{"formula": "Y2Sc5InN8", "sg": "P4/mmm, no. 123", "case": "neutral V_Y (site 2 of 2), periodic cell with 32 atoms", "xc": "r²SCAN", "average displacement of first-nearest-neighbor atoms away from the defect site [Å]": 0.069, "largest atomic shift in the host crystal [Å]": 0.107}
{"formula": "CoPtCuAl5 (110) surface", "sg": "P4mm, no. 99", "case": "d_slab = 4.0 Å", "xc": "HSE12s", "DOS within ~0.2 eV of E_F [states/eV per atom]": 0.436, "spin polarisation of the electronic states near the Fermi level [%]": -1.59, "largest single-site spin moment (m_max) [μB]": 1.923}
{"formula": "europium oxybromide", "sg": "P4/nmm, no. 129", "xc": "PBEsol+SOC", "theoretical band gap [eV]": 0.0}
{"formula": "SiSn (001) surface", "sg": "P4322, no. 95", "case": "H-passivated thin film, t = 11.9 Å", "xc": "HSE", "theoretical lowest direct band-gap energy E_dir [eV]": 1.572}
{"formula": "Zr5TiC6 (100) surface", "sg": "C2/m, no. 12", "case": "d_slab = 6.9 Å", "xc": "r²SCAN", "surface energy γ [J m-2]": 1.6}
{"formula": "YZrB4", "sg": "P6/mmm, no. 191", "xc": "HSE", "remark": "doubtful: it includes the strain energy of another functional's geometry", "ΔH_f [eV atom⁻¹]": -0.9}
{"formula": "Mg3IrAu2 (110) surface", "sg": "P4/mmm, no. 123", "case": "d_slab = 11.0 Å", "xc": "MS0", "work function [eV]": 4.3}
{"formula": "Ti3TaGe2Si6", "sg": "C222, no. 21", "case": "neutral Si_Ge, supercell size: 24 atoms, reference: pure elements", "xc": "SCAN+rVV10", "remark": "doubtful: it includes the strain energy of another functional's geometry", "formation energy [eV]": -0.1}
{"formula": "Nb6Ru7", "sg": "R-3m, no. 166", "xc": "SevenNet-l3i5 (machine-learned potential)", "ΔH_f [eV atom⁻¹]": -0.1}
{"formula": "D019 Ni3Sn (10-10) surface", "case": "d_slab = 13.6 Å", "xc": "r2SCAN+rVV10", "work function [eV]": 4.6}
{"formula": "Sc3PtGa2Al3", "sg": "P-62m, no. 189", "case": "neutral Sc_Ga, supercell size: 27 atoms, reference: pure elements", "xc": "PET-OMAD-S (machine-learned potential)", "formation energy [eV]": 3.4}
{"formula": "TiVO4", "sg": "Pnc2", "case": "neutral V vacancy, 24-atom cell, from the pure elements", "xc": "HSE", "remark": "doubtful: it includes the strain energy of another functional's geometry", "formation energy [eV]": 9.4}
{"formula": "YPt2Pd3 (0001) surface", "sg": "R-3m, no. 166", "case": "d_slab = 14.0 Å", "xc": "r²SCAN", "work function [eV]": 4.2}
{"formula": "Ba6Mg5Ag (100) surface", "sg": "Cmmm, no. 65", "case": "d_slab = 9.0 Å", "xc": "GGA-PBEsol", "work function [eV]": 2.6}
{"formula": "Ba4Mg5La (110) surface", "sg": "P4/mmm, no. 123", "case": "d_slab = 11.8 Å", "xc": "SevenNet-0 (machine-learned potential)", "surface energy γ [J m-2]": 0.2}
{"formula": "AgZn2AlO4", "sg": "Fmm2, no. 42", "xc": "B3LYP", "theoretical band gap [eV]": 2.3}
{"formula": "Sr2PdZn", "sg": "R3m, no. 160", "case": "neutral Zn_Pd, supercell size: 28 atoms, reference: pure elements", "xc": "PET-MAD-S 1.6 (machine-learned potential)", "formation energy [eV]": 1.2}
{"formula": "TiPt2CuAl2 (110) surface", "sg": "P2/m, no. 10", "case": "d_slab = 3.8 Å", "xc": "GGA-PBEsol", "surface energy γ [J m-2]": 1.4}
{"formula": "Sr5Se4Te", "sg": "I4/m, no. 87", "xc": "r²SCAN", "hole effective mass m_h* harmonically averaged over directions [m₀]": 0.458}
{"formula": "chalcopyrite copper gallium telluride (110) surface", "sg": "I-42d, no. 122", "case": "d_slab = 8.5 Å", "xc": "HSE", "ionization energy [eV]": 5.3}
{"formula": "BaO3 (010) surface", "sg": "Aea2, no. 41", "case": "d_slab = 10.7 Å", "xc": "GGA-PBEsol", "ionization energy [eV]": 4.5}
{"formula": "Rb4I7Cl", "sg": "Amm2, no. 38", "xc": "HSE", "atomic volume [Å³ per atom]": 54}
{"formula": "Pt2PdB (100) surface", "sg": "Cmcm, no. 63", "case": "d_slab = 6.7 Å", "xc": "DFT-LDA", "remark": "doubtful", "DOS within ~0.2 eV of E_F [states/eV per atom]": 0.443}
{"formula": "Ag3Te", "sg": "Pm-3m, no. 221", "case": "neutral V_Te, supercell of 32 atoms, under silver-rich conditions", "xc": "r²SCAN", "remark": "doubtful", "formation energy [eV]": 1.2}
{"formula": "LiNbO3-type ZnGeO3", "sg": "R3c", "case": "Nb substituting for Ge, 1 in 8", "xc": "GGA-PBEsol", "substitution energy [eV]": -2.1}
{"formula": "Sc4PAsSb2", "sg": "P2/m, no. 10", "case": "Se_As, substituted fraction x = 1/4", "xc": "r²SCAN", "substitution energy [eV]": -0.8}
{"formula": "Rb2GeClBr3 (100) surface", "sg": "Immm, no. 71", "case": "d_slab = 12.9 Å", "xc": "rMS-RPBEl", "ionization energy [eV]": 4.6}
{"formula": "K3NbO2SeS", "sg": "Cm", "xc": "GGA-PBEsol", "hole effective mass m_h* harmonically averaged over directions [m₀]": 1.793, "Hill shear modulus [GPa]": 8.39, "Young's modulus (Voigt–Reuss–Hill average) [GPa]": 21.27, "highest Γ-point phonon frequency of the simulation cell [cm^-1]": 825.3, "Hill-averaged Poisson ratio": 0.268, "longitudinal wave speed c_L in a polycrystal [km s⁻¹]": 3.168}
{"formula": "Mg2Sc3Pt3", "sg": "P63/mcm, no. 193", "case": "Pd_Pt, substituted fraction x = 1/12", "xc": "GGA-PBEsol", "DOS within ~0.4 eV of E_F [states/eV per atom]": 0.713}
{"formula": "Hf3P (010) surface", "sg": "Cmcm, no. 63", "case": "d_slab = 15.4 Å", "xc": "HSE", "work function [eV]": 4.0}
{"formula": "PtAg2Cu3", "sg": "Pmmm", "case": "Li substituting for Ag, 1 in 12", "xc": "HSE", "DOS within ~0.4 eV of E_F [states/eV per atom]": 0.258}
{"formula": "Rh2AgSi (110) surface", "sg": "P4/mmm, no. 123", "case": "d_slab = 8.1 Å", "xc": "GGA-PBEsol", "work function [eV]": 4.9}